C3HF6KO4S2 (C2/c, No. 15) / r2SCAN+rVV10 / quadrupole coupling size (H): 0.201 MHz / highest NQR line (H): 0.159 MHz
C6H12ClCuNO5 (Cc, No. 9) / r2SCAN+rVV10 / quadrupole coupling size (Cu): 65.7 MHz / highest NQR line (Cu): 33.0 MHz / field gradient Vzz (Cl): 11.1 ×10²¹ V/m² / field gradient's asymmetry (Cl): 0.30 / quadrupole coupling size (Cl): 21.8 MHz / highest NQR line (Cl): 11.1 MHz
RbLiAgBr3 (P21/m) / r2SCAN+rVV10 / quadrupole coupling size (Li): 0.038 MHz / highest NQR line (Li): 0.020 MHz / field gradient Vzz (Ag): 3.13 ×10²¹ V/m² / field gradient's asymmetry (Ag): 0.08
Cr2Ni9Sb (P4/mmm) / r2SCAN / quadrupole coupling size (Sb): 37.3 MHz / highest NQR line (Sb): 11.2 MHz
RuMg2Ge (P63/mmc, No. 194) / r2SCAN / quadrupole coupling size (Ru): 43.8 MHz / highest NQR line (Ru): 13.2 MHz / field gradient Vzz (Ge): 17.7 ×10²¹ V/m² / field gradient's asymmetry (Ge): 0.00 / quadrupole coupling size (Ge): 84.1 MHz / highest NQR line (Ge): 14.0 MHz
MnCuO3F (C2/m, No. 12) / r2SCAN+U / quadrupole coupling size (Mn): 15.2 MHz / highest NQR line (Mn): 4.41 MHz / field gradient Vzz (F): 14.9 ×10²¹ V/m² / field gradient's asymmetry (F): 0.34
Pd6ScLa (P4/mmm, No. 123) / r2SCAN / quadrupole coupling size (Sc): 0.732 MHz / highest NQR line (Sc): 0.157 MHz
BiBaKO4 (I4mm, No. 107) / r2SCAN / quadrupole coupling size (Ba): 37.1 MHz / highest NQR line (Ba): 18.5 MHz / field gradient Vzz (Bi): -44.2 ×10²¹ V/m² / field gradient's asymmetry (Bi): 0.00 / quadrupole coupling size (Bi): 451 MHz / highest NQR line (Bi): 75.1 MHz